Computed values

Cs2Li3I5 (No. 12), at 6 GPa
functional: PET-MAD-S 1.6 (machine-learned potential)
volume: 30.1 Å³/atom